Calculated properties

* hexagonal V2Ti2AlN3 (P63/mmc, #194): DFT (r2SCAN) volume 10.8 Å³ per atom
* tetragonal IrGe2 (I4/mcm, #140): DFT (r2SCAN) formation energy -0.12 eV per atom
* tetragonal Cr5W4V (P4/mmm, #123): DFT (r2SCAN) absorption of a small sphere in water (400 to 700 nm) 8.4 μm²/μm³, absorption of a small sphere in water (700 to 1350 nm) 3.2 μm²/μm³
* NiGeTaO6 (P42nm): r²SCAN+U gap slope with pressure 25.0 meV/GPa, calculated gap slope with log volume -5.10 eV, calculated least direct gap slope with log volume -2.56 eV, log moment slope with log volume 2.20, hydrostatic bulk modulus 204 GPa